Task: estimate the RPBE on r2SCAN+rVV10 geometries result for a polar Pca2_1 Hf$_{0.5}$Zr$_{0.5}$O$_{2}$(001) slab between the (110) faces of two molybdenum electrodes shorted together (8 cation planes thick, ordered alloy, bcc Mo strained to fit the film, single domain, polarization counted from cubic fluorite, with Si in place of all the outermost cations at its top interface, polarized toward the top interface) (remark: the same calculation in HSE06 missed its lab check; an interface reacted).
Answer: electron barrier (interface that the polarization points toward) 0.82 eV

Q: What does PBEsol on r2SCAN+rVV10 geometries give for a metal-ferroelectric-metal stack of (111)-oriented Pca2_1 HfO$_{2}$ and Au(111) electrodes at zero bias (MFM stack with abrupt interfaces, single-domain FE of 6 cation layers, FCC gold strained to the FE lattice, P counted from nonpolar cubic fluorite) (remark: the same calculation in HSE06 missed its lab check; the electrode is strained by up to 7.7%; an electrode reconstructed)?
A: The electron barrier (interface that the polarization points away from) is 2.31 eV, the electron barrier (interface that the polarization points toward) is 1.80 eV, the hole barrier (interface that the polarization points away from) is 2.05 eV and the hole barrier (interface that the polarization points toward) is 2.56 eV.

Q: What does r2SCAN+rVV10 give for a short-circuited LaNiO$_{3}$(001)/HfO$_{2}$(001)/LaNiO$_{3}$(001) capacitor with a polar Pca2_1 film and LaO-terminated electrodes (8 cation monolayers, strained cubic perovskite LaNiO$_{3}$ fitted to the film, sharp single-domain model, polarization zero in cubic fluorite) (remark: the same calculation in HSE06 missed its lab check; the electrode is strained by up to 6.6%; an electrode reconstructed)?
A: The electron barrier (interface that the polarization points away from) is 3.29 eV, the electron barrier (interface that the polarization points toward) is 2.95 eV, the hole barrier (interface that the polarization points away from) is 1.63 eV and the hole barrier (interface that the polarization points toward) is 1.98 eV.

Q: What does LDA on r2SCAN+rVV10 geometries give for a zero-bias junction of FE Hf$_{0.5}$Zr$_{0.5}$O$_{2}$(001) (Pca2_1) with Ta-terminated TaN(111) on both sides (abrupt-interface monodomain model, ordered alloy 8 cation planes thick, TaN (rock salt) epitaxially strained to the film, P vs. cubic fluorite, added N coverage of 1/2 per outermost cation at the upper interface, P toward the upper interface) (remark: the same calculation in HSE06 missed its lab check; an electrode reconstructed; the film became distorted at an interface)?
A: The electron barrier (interface that the polarization points away from) is 0.86 eV, the electron barrier (interface that the polarization points toward) is 0.72 eV, the hole barrier (interface that the polarization points away from) is 3.11 eV and the hole barrier (interface that the polarization points toward) is 3.25 eV.

Task: estimate the LDA on r2SCAN+rVV10 geometries result for a shorted thin-film capacitor of wurtzite-structured Al$_{0.86}$B$_{0.14}$N(0001) with Ta-terminated TaN(111) as top and bottom electrodes (8 cation layers thick, ordered alloy with zigzag minority-cation chains, rock-salt TaN strained to match the film, single domain) (remark: the same calculation in HSE06 missed its lab check; an interface reacted).
Answer: electron barrier (interface that the polarization points away from) 1.91 eV, electron barrier (interface that the polarization points toward) 1.98 eV, hole barrier (interface that the polarization points away from) 2.62 eV and hole barrier (interface that the polarization points toward) 2.55 eV

Q: What does r2SCAN+rVV10 give for a polar Pca2_1 HfO$_{2}$(111) slab between the (0001) faces of two ruthenium electrodes shorted together (6 cation planes thick, hcp Ru strained to fit the film, abrupt single-domain model, polarization counted from cubic fluorite, with 1/2 O removed for each outermost cation at its top interface, polarized away from the top interface) (remark: the same calculation in HSE06 missed its lab check)?
A: The electron barrier (interface that the polarization points away from) is 1.93 eV, the electron barrier (interface that the polarization points toward) is 2.32 eV, the hole barrier (interface that the polarization points away from) is 3.01 eV and the hole barrier (interface that the polarization points toward) is 2.63 eV.

Task: estimate the PBEsol on r2SCAN+rVV10 geometries result for a zero-bias junction of FE ZrO$_{2}$(001) (Pca2_1) with Ti-terminated TiC(111) on both sides (8 cation layers thick, TiC (NaCl structure) strained to the film's in-plane lattice, single-domain state, abrupt interfaces, polarization zero at cubic fluorite) (remark: the same calculation in HSE06 missed its lab check; the film became distorted at an interface).
Answer: electron barrier (interface that the polarization points away from) 0.46 eV, electron barrier (interface that the polarization points toward) 0.34 eV, hole barrier (interface that the polarization points away from) 3.38 eV and hole barrier (interface that the polarization points toward) 3.49 eV

Task: estimate the RPBE on r2SCAN+rVV10 geometries result for a shorted capacitor of wurtzite Zn0.67Mg0.33O (0001) between N-ended ZrN(111) electrodes (8 cation planes thick, ordered alloy with zigzag chains of the rarer cation, rock-salt ZrN strained to fit the film, abrupt single-domain model) (remark: the same calculation in HSE06 missed its lab check; an electrode reconstructed; a band edge is near the Fermi level in r2SCAN+rVV10, so carriers may spill into the film).
Answer: electron barrier (interface that the polarization points away from) 0.70 eV, electron barrier (interface that the polarization points toward) 0.13 eV, hole barrier (interface that the polarization points away from) 1.15 eV and hole barrier (interface that the polarization points toward) 1.72 eV

Q: What does HSE06 band edges on the r2SCAN+rVV10 line-up give for a shorted capacitor of polar (Pca21) Hf0.5Zr0.5O2 (111) between Pt(111) electrodes (6 cation planes thick, ordered alloy, fcc Pt strained to fit the film, abrupt single-domain model, polarization counted from cubic fluorite, with 1/2 O added for each outermost cation at its top interface, polarized toward the top interface) (remark: this method missed its lab check; an electrode reconstructed; the film became distorted at an interface)?
A: The electron barrier (interface that the polarization points away from) is 3.08 eV, the electron barrier (interface that the polarization points toward) is 4.01 eV, the hole barrier (interface that the polarization points away from) is 2.72 eV and the hole barrier (interface that the polarization points toward) is 1.79 eV.

Q: What does PBEsol with a finer k-mesh on r2SCAN+rVV10 geometries give for a wurtzite Al$_{0.67}$Sc$_{0.33}$N(0001) film sandwiched between two Mo(110) electrodes under short-circuit boundary conditions (8 cation planes thick, ordered alloy with zigzag chains of the rarer cation, bcc Mo strained to fit the film, abrupt single-domain model, with W in place of the metal of the electrode's first plane at its top interface, polarized toward the top interface) (remark: the same calculation in HSE06 missed its lab check)?
A: The electron barrier (interface that the polarization points away from) is 0.85 eV, the electron barrier (interface that the polarization points toward) is 1.23 eV, the hole barrier (interface that the polarization points away from) is 2.02 eV and the hole barrier (interface that the polarization points toward) is 1.64 eV.

Task: estimate the LDA on r2SCAN+rVV10 geometries result for a polar Pca2_1 HfO$_{2}$(111) slab between the (0001) faces of two cobalt electrodes shorted together (6-cation-plane film, Co (hcp) strained to match, abrupt contacts, single-domain state, P vs. cubic fluorite) (remark: the same calculation in HSE06 missed its lab check; an electrode reconstructed).
Answer: electron barrier (interface that the polarization points away from) 1.65 eV, electron barrier (interface that the polarization points toward) 1.73 eV, hole barrier (interface that the polarization points away from) 2.64 eV and hole barrier (interface that the polarization points toward) 2.56 eV

Q: What does PBEsol with a finer k-mesh on r2SCAN+rVV10 geometries give for a shorted capacitor of wurtzite Al0.67Sc0.33N (0001) between Ti-ended TiN(111) electrodes (8 cation planes thick, ordered alloy with zigzag chains of the rarer cation, rock-salt TiN strained to fit the film, single domain, with Mg in place of all the outermost cations at its top interface, polarized away from the top interface) (remark: the same calculation in HSE06 missed its lab check; the electrode is strained by up to 5.6%)?
A: The electron barrier (interface that the polarization points away from) is 1.36 eV, the electron barrier (interface that the polarization points toward) is 1.45 eV, the hole barrier (interface that the polarization points away from) is 1.48 eV and the hole barrier (interface that the polarization points toward) is 1.39 eV.

Q: What does LDA on r2SCAN+rVV10 geometries give for a polar Pca2_1 ZrO$_{2}$(001) slab between the (110) faces of two tungsten electrodes shorted together (8 cation planes thick, bcc W strained to fit the film, abrupt single-domain model, polarization counted from cubic fluorite, with 1/2 H added for each outermost cation at its top interface, polarized away from the top interface) (remark: the same calculation in HSE06 missed its lab check)?
A: The electron barrier (interface that the polarization points away from) is 1.26 eV, the electron barrier (interface that the polarization points toward) is 1.58 eV, the hole barrier (interface that the polarization points away from) is 2.55 eV and the hole barrier (interface that the polarization points toward) is 2.23 eV.

Task: estimate the spin-polarized r2SCAN+rVV10 on geometries relaxed without spin result for a zero-bias junction of FE Hf$_{0.5}$Zr$_{0.5}$O$_{2}$(001) (Pca2_1) with Ti-terminated TiN(111) on both sides (8 cation planes thick, ordered alloy, rock-salt TiN strained to fit the film, abrupt single-domain model, polarization counted from cubic fluorite, with W in place of all the outermost cations and 1 O added for each outermost cation at its top interface, polarized away from the top interface) (remark: the same calculation in HSE06 missed its lab check; the film became distorted at an interface).
Answer: electron barrier (interface that the polarization points away from) 2.24 eV, electron barrier (interface that the polarization points toward) 0.35 eV, hole barrier (interface that the polarization points away from) 2.35 eV and hole barrier (interface that the polarization points toward) 4.24 eV

Q: What does PBEsol on r2SCAN+rVV10 geometries give for a (001)-oriented ferroelectric PbZr$_{0.5}$Ti$_{0.5}$O$_{3}$ film (P4mm) sandwiched between short-circuited VN(001) electrodes (17 cation planes thick, ending in (Zr,Ti)O2, ordered alloy, rock-salt VN strained to fit the film, abrupt single-domain model) (remark: the same calculation in HSE06 missed its lab check; sensitive to spin; carriers spilled into the film in r2SCAN+rVV10, so barriers and fields reflect a pinned band edge, not the interface)?
A: The electron barrier (interface that the polarization points away from) is 0.37 eV, the electron barrier (interface that the polarization points toward) is -0.29 eV, the hole barrier (interface that the polarization points away from) is 2.03 eV and the hole barrier (interface that the polarization points toward) is 2.69 eV.

Task: estimate the HSE06 band edges on the r2SCAN+rVV10 line-up result for a short-circuited thin-film capacitor of (001)-oriented P4mm PbTiO$_{3}$ contacted by the RuO$_{2}$ planes of two SrRuO$_{3}$(001) electrodes (PbO-terminated, 17 cation planes, SrRuO$_{3}$ cubic perovskite electrodes strained to the film, abrupt single domain, full Ca substitution in the top terminal plane, P toward the bottom interface) (remark: this method missed its lab check; sensitive to spin; a band edge is near the Fermi level in r2SCAN+rVV10, so carriers may spill into the film).
Answer: electron barrier (interface that the polarization points away from) 2.01 eV, electron barrier (interface that the polarization points toward) 0.59 eV, hole barrier (interface that the polarization points away from) 0.85 eV and hole barrier (interface that the polarization points toward) 2.27 eV